| formula | space group | functional | remark | result |
|---|---|---|---|---|
| Y2Mn5Co12 | R-3m, no. 166 | r2SCAN | - | plasma frequency ωp 2.91 eV; RMS Fermi velocity 3.26 ×10⁵ m/s; figure of merit ρ0λ 24.5 ×10⁻¹⁶ Ω m²; lowest plasma frequency ωp 2.79 eV; maximum Drude plasma frequency 3.15 eV; product of resistivity and electron mean free path along the most favourable axis 21.4 ×10⁻¹⁶ Ω m² |
| YHTe | P-6m2, no. 187 | r2SCAN | - | calculated direct band gap 1.92 eV; calculated Eg (with SOC) 1.81 eV |
| Zr6Fe2In | Immm, no. 71 | r2SCAN | - | 4d-projected electron count per Zr site in the occupied bands 3.1; EF-referenced center of mass of the occupied Zr 4d partial DOS -1.58 eV; 3d-projected electron count per Fe site in the occupied bands 6.8; EF-referenced center of mass of the occupied Fe 3d partial DOS -2.23 eV; 5s-projected electron count per In site in the occupied bands 1.2; EF-referenced center of mass of the occupied In 5s partial DOS -6.19 eV |
| NaAc4AuO8 | Cmmm | r2SCAN | - | average electron effective mass 0.85 m₀ |
| AuPaBr6 | P-1 | r2SCAN+rVV10 | - | enthalpy of formation -1.18 eV per atom |
| SrMg2Ag4Zn | R-3m | r2SCAN | - | CIE L* 86; a* value 10; b* coordinate in CIELAB colour space -2; C* value in CIELAB color space 10 |
| Au8Si | I4/mmm, no. 139 | r2SCAN | elastically unstable | crystal density 17.1 g/cm^3 |
| CsSb2 | C2/m | r2SCAN+rVV10 | - | average net Bader charge per Cs atom 0.71 e; average net Bader charge per Sb atom -0.35 e |
| YAgSe2 | P-421m, no. 113 | r2SCAN | - | atomic volume 24.6 Å^3/atom |
| LiYHfS4 | Imma, no. 74 | r2SCAN with spin–orbit coupling | - | energy separation between the VBM and the split-off band 0.12 eV; spin-splitting energy ΔE (VB) 0.00 meV; valence-band spin-splitting constant 0.00 eV Å; CB spin splitting 0.00 meV; CB spin-splitting coefficient α 0.00 eV Å |
| Ba6PtAu2 | P21/c | r2SCAN | - | atomic volume 44.4 Å^3/atom |
| Ca3Pd3Cu2 | Cmcm | r2SCAN | - | zz component of the Cu electric-field-gradient tensor in its principal axis system 1.65 ×10²¹ V/m²; ηQ(Cu) 0.41; Cu quadrupolar coupling constant CQ (absolute value) 8.78 MHz; highest ν_NQR(Cu) 4.51 MHz |